crystal  symmetry  system  method  remark  result
PtV2S2Se4  No. 12  -  r2SCAN+D3(BJ)  -  theoretical density 6.539 g cm⁻³; mean NN distance 2.399 Å; unit-cell parameter a 12.13 Å; unit-cell edge length b 3.155 Å; c-axis lattice parameter 9.866 Å; β (conventional cell) 114.4 deg
CI3F  No. 62  4.5 GPa  DFT (LDA)  doubtful  direction-averaged hole mass m_h (harmonic mean) 0.860 m_0
arsenopyrite-type iridium pernitride  -  +1% uniaxial strain parallel to [010]  DFT-r2SCAN  -  direction-averaged hole mass m_h (harmonic mean) 0.380 m_0; elastic strain energy 2.199 meV atom⁻¹; uniaxial stress (tension positive) 7.887 GPa
LuCu2Si  No. 63  (100) biaxial strain, ε = -1%  PET-OMat-S (machine-learned potential)  -  average volume per atom 15.5 Å3/atom
Cu2InAlO4  No. 10  4.5 GPa  DFT (LDA)  -  direction-averaged hole mass m_h (harmonic mean) 1.045 m_0
Cd3Hg2S5  No. 44  (001) biaxial strain, ε = -0.75%  DFT-r2SCAN  -  average volume per atom 25.6 Å3/atom
Ta2MnPd9  I4/mmm  I4/mmm order with 67% unlike pairs  PET-OMat-S (machine-learned potential)  not the ground state  bulk modulus B_0 200 GPa
Hf4InC2Sb  No. 187  -  DFT (LDA)  -  calculated band gap 0.00 eV
TiWAl6  No. 12  -  WC  -  N(E) within ~0.2 eV of E_F 0.238 states/eV per atom
MgCdZnSe3  No. 186  1.5 GPa  GW (G0W0 from HSE06)  -  calculated E_g (direct) 2.690 eV; optical transition energy (median) 7.229 eV
C3H6N8  No. 2  -  rVV10  doubtful  effective mass of electrons 4.27 m_0
Cs2NpI6  No. 225  -  MACE-MPA-0+D3(BJ) (machine-learned potential)  -  frequency of the lowest Γ-point optical mode (negative values denote imaginary frequencies) 23.69 1/cm